Compound	Space group	System	Functional	Remark	Result
Ge	Fd-3m	ordered alloy with beryllium at a site fraction x = 1/16 on the germanium sublattice, neutral Ge15Be cell of symmetry F-43m, in shear on (111) along [11-2], other stresses relaxed	GGA-PBEsol	-	true shear stress (at 36.8% shear strain) 4.61 GPa; true shear stress (at 38.5% shear strain) 4.34 GPa
a-In–Ga–Zn–O with cation ratio In:Ga:Zn = 3:1:1	-	O atom (bonded to 4 In; 3.28 Å from the defect) at interstitial H (charge -1; as a hydroxyl; nearest metals Zn at 2.4 Å, Zn at 2.7 Å, In at 2.7 Å, In at 2.9 Å and In at 2.9 Å)	r²SCAN	such values missed their lab check; a learned potential made the glass; metals trap two of the electrons, and in HSE06 such forms are almost never as stable as charge +1; includes a lasting rearrangement of the glass	quadrupole coupling C_Q of ¹⁷O -2.45 MHz; field-gradient asymmetry η 0.31
H loss from cyclo[CCCHCHCHCH]* to the surface, giving cyclo[CCCCHCHCH]* + H*, on Rh(100)	-	-	RPBE//rev-vdW-DF2	not checked against measurements	reaction energy (each species adsorbed separately) 1.23 eV
AlH(CH3)2_ad on the NiAl(110) facet terminated by both Al and Ni and already bearing CH2CHCH2 at a surface density of 3.2 nm⁻²	-	0.94 nm² cell	RPBE//rev-vdW-DF2	the same calculation in rev-vdW-DF2 missed its lab check on clean surfaces	adsorption energy (negative if bound) -0.45 eV; change in adsorption energy from the clean surface (positive if weaker) 0.61 eV
free-standing (100) slab of polar orthorhombic (Pca21) ZrO2 with 6 cation layers	-	polar axis c, 1×2 cell, bare, doped with 2 Ga for Zr and 1 O vacancy per 51 Å² cell, dopants in the middle layers	one-shot HSE06 on r2SCAN+rVV10 orbitals and geometries	not checked against measurements; the doped film is only metastable; the k-mesh can miss a band edge	ionisation energy (face with the higher vacuum level) 8.36 eV; ionisation energy (face with the lower vacuum level) 7.69 eV; electron affinity (face with the higher vacuum level) 3.87 eV; electron affinity (face with the lower vacuum level) 3.19 eV; calculated band gap (counting any surface states) 4.50 eV
bare amorphous HfO2	-	surface Hf atom (bonded to 5 O, and to O of the adsorbate; 1.7 Å below the adsorbate-free surface's top heavy atom) beside reacted acetic acid (split into C2H3O2 (on Hf) and H (on O)), coverage 0.84 per nm²	PBEsol ΔSCF on r2SCAN+rVV10 geometries	its lab check passed, but had no case like this; one small patch, and a learned potential made the glass; its calibration, in a metal, may not carry over; other products may be lower; less sure for a transition metal in a compound	core-level Hf 4f7/2 binding energy (from the vacuum level of the adsorbate-free surface, calibrated to one measured line) 21.67 eV
TiB2	P6/mmm	Ir migration by the vacancy mechanism, on Ti's site, paired with a vacancy of Ti	PBEsol on r2SCAN geometries	not checked against measurements; may not be converged with the cell's size	solute-vacancy binding energy (positive if they attract) 0.90 eV
amorphous In-Ga-Zn oxide (In:Ga:Zn = 1:4:1)	-	O atom (bonded to 3 Ga at 1.85 to 1.91 Å), defect-free, quenched sample 6	LAK on r2SCAN geometries	such values missed their lab check; a learned potential made the glass	quadrupole coupling C_Q of ¹⁷O 6.73 MHz
amorphous SiO2 with 1.4 free OH per nm²	-	one impact of a neutral 25 eV Xe atom, incident along the normal, on a line that passes 0.34 Å from O 0.6 Å below the top and 1.46 Å from Si 1.2 Å below the top, slab at 0 K, depths below the host's highest atom, negative above it	r2SCAN molecular dynamics	the total energy wasn't well conserved; one trajectory, not a mean; a learned potential made the glass	gain in potential energy (at 1.3 fs) -0.03 eV; gain in potential energy (at 11.8 fs) 0.08 eV; gain in potential energy (at 22.3 fs) 1.01 eV; gain in potential energy (at 34.3 fs) 4.37 eV; gain in potential energy (at 37.3 fs) 5.09 eV; gain in potential energy (at 47.8 fs) 7.62 eV
In-Zn-O in the amorphous phase (In:Zn at. ratio 1:1)	-	O atom (bonded to 2 In and 3 Zn; 3.11 Å from the defect) at an O vacancy with one H 4.2 Å away (charge +1; as H on metal; the missing O was bonded to 3 In and 1 Zn; the metals nearest to the vacant site are In at 2.0 Å, In at 2.3 Å, In at 2.5 Å, Zn at 2.6 Å and Zn at 2.6 Å)	HSE06 on r2SCAN geometries	such values missed their lab check; a learned potential made the glass	quadrupole coupling C_Q of ¹⁷O 0.76 MHz
zinc-blende GaSb	-	erbium replacing gallium (Er_Ga), neutral, Er relaxed off the site, like an interstitial beside a vacancy, 1e20 defects/cm³	r2SCAN + T-matrix and Boltzmann transport	this method missed its lab check	lattice thermal conductivity at 200 K 13.9 W/(m K); lattice thermal conductivity at 400 K 8.76 W/(m K); lattice thermal conductivity at 600 K 6.57 W/(m K)
the aqueous cleavage of the Si-Si bond of SiH2(SiH3)-SiH3 (a cluster model of silicon) by HF2⁻	-	4 further explicit waters, etchant at 1 mol/L, associative path	r2SCAN-D4/SMD//B3LYP-D4	this method missed its lab check	Gibbs energy barrier at 25 °C (largest rise from the reactants or any minimum reached first) 101.1 kJ/mol; log10 of the Eyring rate per bond in s⁻¹ (25 °C, 1 mol/L of etchant) -4.9
gas-phase oxidative addition of SiH4 to Cu(acac) to form CuH(SiH3)(acac)	-	acac: acetylacetonate	ωB97X-D3(BJ)	a species has a lower, rearranged form; a species is a high-lying triplet, not what would really form	Si-H distance (broken bond, in the product) 3.34 Å; Si-H Mayer bond order (broken bond, in the product) 0.00; Cu-Si distance (new bond in the product) 2.71 Å; Cu-Si Mayer bond order (new bond in the product) 0.30; Cu-H distance (new bond in the product) 1.51 Å; Cu-H Mayer bond order (new bond in the product) 0.90
4H-SiC	-	gallium replacing silicon next to gallium replacing silicon (Ga_Si–Ga_Si), 4H polytype, charge -1, spin 1/2, on the hexagonal site of Si and the hexagonal site of Si, about Cs symmetry, nucleus: Si with 4 C at 1.83 to 1.89 Å, 1.83 Å from the atom with the most spin	HSE	the isotropic part lacks core polarization	principal ²⁹Si hyperfine value (smallest in size) 19.4 MHz; principal ²⁹Si hyperfine value (middle in size) 20.0 MHz; principal ²⁹Si hyperfine value (largest in size) 20.1 MHz
reaction 1/2 [ScBr3]2(g) + 4 SiCl4(g) + 7/2 H2(g) → ScSi(s) + 3 SiBrCl3(g) + 7 HCl(g)	-	-	optB88-vdW//rev-vdW-DF2	this method missed its lab check, putting depositions too far uphill	electronic reaction energy 7.15 eV; reaction free energy with each gas at 1 bar (200 °C) 5.54 eV; reaction free energy with each gas at 1 bar (300 °C) 5.21 eV; reaction free energy with each gas at 1 bar (400 °C) 4.87 eV
a-In–Ga–Zn–O with cation ratio In:Ga:Zn = 5:1:3	-	O atom (bonded to 2 In and 1 Ga; 3.53 Å from the defect) at an O vacancy holding one H (charge -1; as H on metal; the missing O was bonded to 4 In; nearest metals In at 1.8 Å, In at 1.9 Å, In at 2.1 Å, In at 2.8 Å and Ga at 3.7 Å)	r²SCAN	such values missed their lab check; a learned potential made the glass; it may ionize in a larger cell; metals trap two of the electrons, and in HSE06 such forms are almost never as stable as charge +1	quadrupole coupling C_Q of ¹⁷O 4.46 MHz; field-gradient asymmetry η 0.38
non-crystalline InGaZnO4	-	Zn atom (bonded to 4 O; to 5 O without the defect; 3.60 Å from the defect) at an O vacancy with one H 2.3 Å away (charge -1; as H on metal; the missing O was bonded to 3 In and 1 Ga; the metals nearest to the vacant site are In at 1.9 Å, In at 1.9 Å, Ga at 2.1 Å, In at 2.6 Å and Ga at 3.6 Å)	HSE06 on r2SCAN geometries	such values missed their lab check; a learned potential made the glass; it may ionize in a larger cell; metals trap two of the electrons, and in HSE06 such forms are almost never as stable as charge +1	quadrupole coupling C_Q of ⁶⁷Zn 30.6 MHz
amorphous In-Zn oxide (In:Zn = 1:5)	-	H atom (of a hydroxyl; nearest O at 1.026 and 1.50 Å; its O has Zn at 1.96 Å (which has 3 O), Zn at 2.02 Å (4 O), Zn at 2.04 Å (4 O)) at an O vacancy holding two H (charge +2; as one H on metal and a hydroxyl; the missing O was bonded to 4 Zn; nearest metals Zn at 1.7 Å, Zn at 2.0 Å, Zn at 2.2 Å, Zn at 2.6 Å and In at 3.1 Å)	LAK on r2SCAN geometries	such values missed their lab check, which had only other elements; a learned potential made the glass; includes a lasting rearrangement of the glass	quadrupole coupling C_Q of ²H 0.134 MHz; field-gradient asymmetry η 0.10
an As dangling bond (backed by two Ga and one Al) near the interface of Al2O3 on As-terminated GaAs(001)	-	1.0 Å into the GaAs from interface 2, the lower As-terminated (001) face of GaAs against Al2O3, total charge 0, reaction: As-H + H′2 → As-H′ + HH′	RPBE	one path at one site in one model; not checked against measurements	energy of the initial state relative to the neutral passivated site alone and H2 in the gas 0.76 eV; energy of the transition state relative to the neutral passivated site alone and H2 in the gas 2.25 eV; energy of the final state relative to the neutral passivated site alone and H2 in the gas 0.59 eV
2H-WS2	P63/mmc	titanium replacing tungsten (Ti_W), net spin 0 μB at charge 0 and 1 μB at charge -1	HSE	such barriers missed their lab check, and real ones can be far lower	Marcus capture barrier (hole capture at charge -1) 0.55 eV
SiO2 on Si0.5Ge0.5(001) strained to Si	-	Si dangling bond (backed by two Si and one Ge, a centre of the Pb family) near the interface, 0.9 Å into the Si0.5Ge0.5 from interface 1, total charge 0, reaction: Si• + H2O → Si-OH + H	RPBE	one path at one site in one model; the bonds that change differ from those named; the released atom ends up bonded, not free; may include a change elsewhere in the stack; not checked against measurements	energy of the transition state relative to the neutral dangling bond alone and H2O in the gas 1.26 eV; energy of the final state relative to the neutral dangling bond alone and H2O in the gas 0.21 eV
hexagonal GaN	-	indium replacing gallium next to manganese replacing gallium (In_Ga–Mn_Ga), charge -1, spin 5/2, about Cs symmetry, nucleus: Ga with 4 N at 1.91 to 1.96 Å, 3.23 Å from the atom with the most spin, mean of 2 alike	r2SCAN on HSE06 geometries	-	quadrupole coupling eQVzz/h of ⁶⁹Ga -11.3 MHz; net spin on the atom (in its Voronoi cell) 0.008 electrons
diffusion of the pair of substitutional Mg and a vacancy on Si sites in bulk C11b WSi2	-	-	r²SCAN	not checked against measurements	migration barrier 0.85 eV
gaseous c-C5F8	-	name: octafluorocyclopentene	G0W0@ωB97X-D3(BJ)//ωB97X-D3(BJ)	-	binding energy of occupied level 7 (counted from the highest, with levels of like energy grouped) 16.9 eV; binding energy of occupied level 8 (counted from the highest, with levels of like energy grouped) 17.4 eV; binding energy of occupied level 9 (counted from the highest, with levels of like energy grouped) 17.8 eV; binding energy of occupied level 10 (counted from the highest, with levels of like energy grouped) 18.4 eV; binding energy of occupied level 11 (counted from the highest, with levels of like energy grouped) 19.7 eV; binding energy of occupied level 12 (counted from the highest, with levels of like energy grouped) 20.0 eV